Simulation summary

DFT-r2SCAN gives Mn2FeNi2CoAl2 (P-4m2) a formation energy of -0.39 eV per atom.